Simulation summary

Compound, System, Method, Remark, r(O–O) [Å], Harmonic wavenumber of the highest localised defect vibration (host immobilised) [cm-1], Mean Bader atomic charge QB of the specified O atoms [e]
O2 interstitial in amorphous In-Ga oxide with a cation ratio of In:Ga = 1:5, "charge -2, as a peroxide ion, with O bonded to Ga at 2.01 Å, Ga at 2.09 Å, and O bonded to In at 2.29 Å, In at 2.39 Å", DFT-r2SCAN, a learned potential made the glass, 1.484, 874, -0.70
an interstitial O2 molecule in amorphous In-Ga oxide (In:Ga = 2:1), "charge -1, as a superoxide ion, with O bonded to In at 2.26 Å, In at 2.38 Å, and O bonded to In at 2.41 Å, In at 2.42 Å", DFT-r2SCAN, a learned potential made the glass, 1.316, 1184, -0.41